Na₂KCsTe₂ in P2₁/m, #11 by HSE06 hybrid DFT -> calculated band gap 2.73 eV
Sr₄SiGeO₈ in F222, #22 by PBEsol+D3(BJ) -> calculated band gap 3.61 eV
Al₈NiCoRh₆ in I4/mmm, #139 by SCAN -> calculated band gap 0.00 eV
Pb₂OF₂(100) slab in P4₂/nmc, #137, slab thickness = 12.3 Å by HSE06 hybrid DFT -> calculated band gap 4.32 eV
WMo₃Zr₄Si₄ in C2/m, #12 by r2SCAN meta-GGA -> calculated band gap 0.00 eV
Zn₆HfSc₂ in P6/mmm, #191 by r2SCAN+SOC -> calculated band gap 0.00 eV
RuAgCo in P2/m, #10 by HSE06 hybrid DFT -> calculated band gap 0.00 eV
SnGa₂ZnSr(100) slab in Imm2, #44, slab thickness = 6.7 Å by rMS-RPBEl -> calculated band gap 0.00 eV
VCr8 in I4/mmm, (100) surface, 17.0 Å film by HSE06 hybrid DFT -> calculated band gap 0.00 eV
NiCuO₂, slab model of the (100) surface, roughly 7 angstroms thick, using the ordered phase's crystallographic axes by BEEF-vdW -> calculated band gap 0.00 eV
Mo₂W₂Ta₃(010) slab in P1̄, #2, slab thickness = 17.9 Å by HSE06 hybrid DFT -> calculated band gap 0.00 eV
KScSe2 in R3m, (11-20) surface, 9.8 Å film by optB88-vdW -> calculated band gap 1.39 eV
Na2AgAsS4 in I-4, (100) surface, 10.5 Å film by HSE06 hybrid DFT -> calculated band gap 2.69 eV
Co₄Fe₂CGe₂(101) slab in I4/mmm, #139, slab thickness = 4.1 Å by DFT (PBEsol) -> calculated band gap 0.00 eV
AuNi(110) slab in P4/nmm, #129, slab thickness = 8.0 Å by DFT (PBEsol) -> calculated band gap 0.00 eV
Ga₄As₃Sb in Pm, #6 by HSE12 -> calculated band gap 0.79 eV; vs experimental value: GaAs0.75Sb0.25 (alloy, F-43m): band gap = 1.08 eV (film, 300 K, photoemission)